Calculated properties

Within HSE06 on r2SCAN geometries, an O atom (bonded to 2 In and 1 Ga; 1.79 Å from the defect) at an O vacancy holding two H (charge +2; as one H on metal and a hydroxyl; the missing O was bonded to 3 In and 1 Zn; nearest metals In at 2.1 Å, In at 2.1 Å, In at 2.6 Å, Zn at 2.7 Å and Ga at 3.2 Å) in a-InGaZnO$_4$ (cooling rate 3 K/ps) (remark: such values missed their lab check; a learned potential made the glass) is found to have a quadrupole coupling C_Q of ¹⁷O of 3.45 MHz.